DFT results

LDA predicts that Pt2GeSi (space group P21) has an E$_{f}$ of -0.46 eV/atom.

PBEsol gives Ba$_{2}$CoNiSe$_{4}$ (space group P4mm) an E$_{f}$ of -1.11 eV/atom.